DFT-r2SCAN predicts that the orthorhombic Ta3Nb2B6(131) surface (Cmmm, #65) has an electron work function of 4.30 eV.

DFT-PBEsol predicts that the rhombohedral PdAu6(10-11) surface (R-3m, #166) has an electron work function of 5.15 eV.

DFT-r2SCAN gives the (011) surface of β-NbPd3 (Pmmn) an electron work function of 4.65 eV.

DFT-r2SCAN gives the (110) surface of GdNi4In (F-43m) an electron work function of 3.98 eV.

DFT-r2SCAN predicts that the orthorhombic Fe5Pt6Ge(123) surface (Immm, #71) has an electron work function of 4.86 eV.

DFT-r2SCAN predicts that the tetragonal PdPt4(231) surface (I4/m, #87) has an electron work function of 5.40 eV.

DFT-r2SCAN predicts that the rhombohedral Hf2AuAl3(01-15) surface (R-3m, #166) has an electron work function of 4.12 eV.

DFT-r2SCAN gives the hexagonal Zr2IrAl3(10-10) surface (P6_3/mmc, #194) an electron work function of 3.67 eV.

DFT-r2SCAN predicts that the orthorhombic Y3Ni2Al9(011) surface (Immm, #71) (no spin) has an electron work function of 4.07 eV.

DFT-r2SCAN gives the tetragonal ZrVSi(111) surface (P4/nmm, #129) an electron work function of 4.29 eV.

DFT-r2SCAN predicts that the tetragonal Ca2Pd2Pt2P3(110) surface (I-4m2, #119) has an electron work function of 4.06 eV.

DFT-r2SCAN gives the (101) surface of Sc2TiIr5B2 (P4/mbm) an electron work function of 3.63 eV.

r2SCAN+D4 gives the (0001) surface of Zr2PTe2 (R-3m) an electron work function of 5.15 eV.

r2SCAN+rVV10 gives the tetragonal ScAsS(101) surface (P4/nmm, #129) an electron work function of 5.20 eV.

DFT-r2SCAN gives the (104) surface of Co4Ga3Ge (P4/mmm) an electron work function of 4.63 eV.

RPBE predicts that the (010) surface of In2SbTe3 (Immm) has an electron work function of 4.23 eV.

DFT-r2SCAN predicts that the cubic Ti6AuSn(321) surface (Pm-3, #200) has an electron work function of 3.71 eV.

DFT-r2SCAN predicts that the rhombohedral Fe2Ir3(01-15) surface (R-3m, #166) has an electron work function of 5.22 eV.

DFT-r2SCAN gives the orthorhombic Nb14S5(103) surface (Pnma, #62) an electron work function of 3.77 eV.

r2SCAN+rVV10 predicts that the (001) surface of KRhCd3 (Imma) has an electron work function of 3.35 eV.

DFT-r2SCAN predicts that the monoclinic Cu8Ge3(31-2) surface (C2/m, #12) has an electron work function of 4.77 eV.

DFT-r2SCAN predicts that the (013) surface of W2FeB2 (Immm) has an electron work function of 4.73 eV.

DFT-r2SCAN gives the hexagonal Sc2Al(10-13) surface (P6_3/mmc, #194) an electron work function of 3.45 eV.

DFT-r2SCAN gives the orthorhombic Er2Au(102) surface (Pnma, #62) an electron work function of 2.82 eV.